anti-Ruddlesden–Popper Ca4As2O (space group I4/mmm) by derived from HSE06 and from an estimate of the branch point (r²SCAN+rVV10) => shifted branch point energy E_BP measured from the valence band edge 0.962 eV